First-principles data

formula; space group; system; method; remark; result; measured
Rh₂SiGe; Pmc2₁; 1 + 1 superlattice; r2SCAN; -; Si–neighbour distance averaged over the 8 closest atoms 2.550 angstrom; -
Al₂SbAs; P4̄m2; 2 + 2 superlattice; mBJ; -; hole effective mass mh* harmonically averaged over directions 0.263 m_0; -
SnSSe; -; sheet, two layers, parallel, Se over Se; PBE+D3(BJ); doubtful; E_vac − E_VBM 6.36 eV; -
LaScAl₂O₆; P4/mmm; 2 + 2 superlattice; PBEsol; -; mean atomic volume 10.1 Å³ per atom; -
InGaSeTe; -; sheet, two layers, turned 180°, Te over a hollow; HSEsol; doubtful; E_vac − E_VBM 6.00 eV; -
ZrSSe; -; sheet, two layers, parallel, S over Zr; HSEsol; -; calculated Eg 1.03 eV; -
Ca₄AsPO; I4mm; 1 + 1 superlattice; PW91; -; electron effective mass 0.27 m_0; -
Sc2O3; P-3m1; -; LDA; -; calculated Eg 3.37 eV; Sc2O3 (Ia-3): band gap = 6.0 eV (approximate)
GeSSe; -; sheet; PBEsol+D3(BJ); doubtful; E_vac − E_VBM 5.97 eV; -
MnFeCoNi₂; Pc; 2 + 2 superlattice; PBE; -; "Fe–neighbour distance averaged over the 12 closest atoms 2.546 angstrom; Mn–neighbour distance averaged over the 12 closest atoms 2.557 angstrom"; -
In2AlSb3; P3m1; -; PBEsol; doubtful: it includes the strain energy of another functional's geometry; formation enthalpy -0.08 eV per atom; -
PdPtTe₂Se₂; P3m1; 1 + 1 superlattice; PBEsol; -; calculated Eg 0.00 eV; -
Mo2S2TeSe; R3m; 1 + 1 superlattice; PBE+D3(BJ); -; "C33 64.25 GPa; C44 22.87 GPa; Hill-averaged Poisson ratio 0.216"; -
WSe₂ (tungsten diselenide); -; sheet, two layers, turned 180°, Se over Se; PBE+D3(BJ); -; EA 3.60 eV; -
Co₂NiPtGe₂Si₂; Pmm2; 1 + 1 superlattice; SCAN; doubtful; "DOS near EF (about ±0.4 eV) 0.297 states/eV per atom; spin polarisation near the Fermi level -39.09 %"; -
InSe (indium monoselenide); -; sheet, two layers, turned 180°, Se over In; PBE+D3(BJ); -; E_vac − E_VBM 5.66 eV; -
Ti₂TaNbRu₄; P4/mmm; 1 + 1 superlattice; MACE-MPA-0 (machine-learned potential); -; bulk elastic modulus 216 GPa; -
WS₂ (tungsten disulfide); -; sheet, two layers, turned 180°, S over W; PBE+D3(BJ); -; EA 3.91 eV; -
NiPtFe₂; P4/mmm; 2 + 2 superlattice; PBE; doubtful; formation enthalpy -0.12 eV per atom; -
InTe (indium monotelluride); -; sheet, two layers, turned 180°, Te over Te; HSE06; -; E_vac − E_VBM 5.57 eV; -
VTaC2; R-3m; -; PBE; -; formation enthalpy -0.55 eV per atom; -
CoNi₃Al₄Si₄; Cm; 2 + 2 superlattice; PBE; -; calculated Eg 0.00 eV; -
HfZrGeSiO₈; P2; 2 + 2 superlattice; PBE; doubtful; electron effective mass 2.02 m_0; -
TiS₂ (titanium disulfide); -; sheet; r2SCAN; -; E_vac − E_VBM 5.93 eV; -